DFT results

According to r2SCAN, interstitial P in bixbyite In2O3 (Ia-3) (charge +5) (remark: rough, as an atom is too loosely held to be harmonic) has a smallest eigenvalue of the on-site force-constant matrix of P of 53.8 eV/Å², a middle eigenvalue of the on-site force-constant matrix of P of 60.8 eV/Å² and an on-site spring constant k_max of phosphorus in the direction of greatest stiffness of 64.2 eV/Å².